Calculated properties

DFT (PBEsol) gives monoclinic In₂ZnSeS₃ (Cm) an avg. distance from Se to its 3 NNs of 2.546 Å and an avg. distance from S to its 3 NNs of 2.432 Å. DFT (r2SCAN) gives Zr4AsSe2S3 (C2/m) an avg. distance from Se to its 3 NNs of 2.688 Å and an avg. distance from S to its 3 NNs of 2.601 Å. hybrid DFT (HSE06) predicts that triclinic SnInCuTe₂Se₂ (P1) has an avg. distance from Se to its 3 NNs of 2.556 Å. r²SCAN+D3(BJ) gives NbW2S3Se3 (Cm) an avg. distance from Se to its 3 NNs of 2.556 Å. rev-vdW-DF2 gives monoclinic ordered Al₃Te₂.₅Se₁.₅ (Pm) an avg. distance from Se to its 3 NNs of 2.605 Å and an avg. distance from Te to its 3 NNs of 2.721 Å.